Computed values

SnSc3C2 (P63/mmc, hexagonal)
functional: r2SCAN+D3(BJ)
DOS within ~0.4 eV of EF: 0.549 states/eV per atom